MACE-MPA-0 (machine-learned potential) gives AuBiO2 in C2/m, #12 a lowest Γ-point phonon frequency excluding acoustic modes (imaginary reported as negative) of 41.74 1/cm.

DFT (PBEsol) predicts that BaZnSn in C2/m, #12 has a formation energy from the elements of -0.51 eV atom⁻¹.

PET-OMat-S (machine-learned potential) gives Al7P5Sb2 in R3m, #160 an elastic tensor component C44 of 34.54 GPa, a ν_H of 0.267, an empirical Vickers hardness estimate of 5.663 GPa, a v_L (polycrystal) of 6.268 km/s, a S-wave velocity of the polycrystalline material of 3.535 km/s and an elastic Debye temperature θ_D of 410.4 K.

PBEsol+DMFT gives RbCu4P3 in R-3m, #166 a theoretical band gap E_g of 0.00 eV.

SevenNet-l3i5 (machine-learned potential) predicts that InPOTeSe2 in P1 has a G_Hill of 7.79 GPa, an aggregate Young's modulus Y (VRH) of 19.49 GPa, a ν_H of 0.252, a v_L (polycrystal) of 2.369 km/s, a S-wave velocity of the polycrystalline material of 1.365 km/s and an elastic Debye temperature θ_D of 145.8 K.

PET-OMAD-S (machine-learned potential) predicts that AgI in Fm-3m has a bulk modulus K of 43 GPa. As measured, it has a bulk modulus of 26 GPa (B1, 298 K, high-pressure phase, extrapolated to zero pressure, Birch-Murnaghan fit with K0' assumed 5.4, high-pressure X-ray diffraction).

HSE06 hybrid DFT gives In5N2P2As in R3m (+1.6% biaxial strain in the (0001) plane) a theoretical band gap E_g of 0.00 eV.

PET-OMat-S (machine-learned potential) predicts that In4Ga2P3As3 in P3m1 has a lowest Γ-point phonon frequency excluding acoustic modes (imaginary reported as negative) of 31.50 1/cm.